Calculated properties

intermetallic La₅Co₂Ni [I4/mcm, no. 140] | r2SCAN + SOC | orbital magnetic moment of cobalt with spins along c: 0.061 μB | μ_orb of Co (spins ∥ a): 0.062 μB
C₆H₆ClNO₂S [Cc, no. 9] | r2SCAN+rVV10 shifted to the HSE06 gap | long-wavelength refractive index: 1.76 | high-frequency dielectric constant: 3.08 | refractive index n (λ = 589 nm): 1.79 | long-wavelength birefringence: 0.297 | 589 nm birefringence: 0.331 | Abbe number Vd: 26